DFT results

Within hybrid DFT (HSE06), Na2KPS4 (No. 121) is found to have an electron effective mass of 0.67 m0.
Within PBEsol+D3(BJ), Sr2As2O2S3 (No. 12) (remark: doubtful) is found to have an electron effective mass of 0.36 m0.
Within DFT (PBEsol), Rb2SnCl6 (No. 164) is found to have an electron effective mass of 0.60 m0.
Within r2SCAN+rVV10+SOC, Cu4Zn2Si2Se5S3 (No. 1) is found to have an electron effective mass of 0.18 m0.
Within DFT (r2SCAN), Pb4ZnS3Se2 (I4mm) is found to have an electron effective mass of 0.24 m0.
Within r2SCAN+D3(BJ), Y6ZnGeN8 (No. 111) is found to have an electron effective mass of 0.29 m0.
Within DFT (r2SCAN), Fr2NaGaCl5F (I4mm) is found to have an electron effective mass of 0.48 m0.
Within DFT (PBEsol), BaYAgSTeSe (No. 36) is found to have an electron effective mass of 0.52 m0.
Within DFT (r2SCAN), Mg2PbO4 (Fd-3m) is found to have an electron effective mass of 0.18 m0.
Within DFT (PBEsol), AuPO4 (I-4) is found to have an electron effective mass of 3.92 m0.
Within rVV10, SnPt2Se6 (No. 12) (remark: doubtful: the gap is so narrow that the bands may be inverted) is found to have an electron effective mass of 0.39 m0.
Within DFT (PBEsol), MgAgScTe3 (Cm) (remark: doubtful) is found to have an electron effective mass of 0.90 m0.
Within MS0, MgScIrGe (F-43m) (remark: doubtful: the gap is so narrow that the bands may be inverted) is found to have an electron effective mass of 0.48 m0.
Within optB88-vdW, AsSeCl (No. 11) is found to have an electron effective mass of 0.30 m0.
TiZrSnS6 (Cm) was studied in vdW-DF2, where its electron effective mass equals 0.82 m0.
LiZrPdIn (No. 216) was studied in WC, where its electron effective mass equals 0.85 m0.
Within DFT (LDA), CsAg2RhF6 (No. 148) is found to have an electron effective mass of 0.53 m0.
Al2CS (I-42d) was studied in rMGGAC, where its electron effective mass equals 0.33 m0.
MgZn3Se4 (Pmm2) was studied in mBJ, where its electron effective mass equals 0.21 m0.
Within r2SCAN+SOC, Na2InPS4 (I-42m) (remark: doubtful) is found to have an electron effective mass of 0.59 m0.
Within DFT (r2SCAN), BaCu2SnS3Se (No. 1) is found to have an electron effective mass of 0.28 m0.
RbKNa2SeS (Imm2) was studied in LMBJ, where its electron effective mass equals 0.40 m0.
ScFBrI (No. 160) was studied in vdW-DF-C09 (remark: doubtful), where its electron effective mass equals 1.09 m0.
Within hybrid DFT (HSE06), AuCrO2 (No. 63) is found to have an electron effective mass of 0.77 m0.